With LDA, we obtain for YHI₂ in R3m, rhombohedral (remark: doubtful) an average electron effective mass of 0.77 m0.

With PBEsol, we obtain for BaS2O in Aea2 (remark: doubtful: two programs disagree under PBEsol) an average electron effective mass of 0.82 m0.

With HLE17, we obtain for Ga₆AsN₅ in P31m, trigonal an average electron effective mass of 0.15 m0.

Calculations on Al₂Te₅ in Cmc2₁, orthorhombic with rev-vdW-DF2 yield an average electron effective mass of 0.32 m0.

Calculations on SnPb₅SeTe₂S₃ in Pm, monoclinic with PBEsol (remark: doubtful: two programs disagree under PBEsol) yield an average electron effective mass of 0.49 m0.

With rVV10, we obtain for an isolated sheet of ordered W₀.₅Mo₀.₅S₁.₅Se₀.₅ in P2/m, monoclinic (N = 2 layers) (remark: doubtful) an average electron effective mass of 0.65 m0.

With r²SCAN, we obtain for Al5PAsSb3 in R3m an average electron effective mass of 0.16 m0.

With r²SCAN, we obtain for ordered Sn₀.₁₂₅Ge₀.₂₅Si₀.₆₂₅ in I4̄2m, tetragonal an average electron effective mass of 0.28 m0.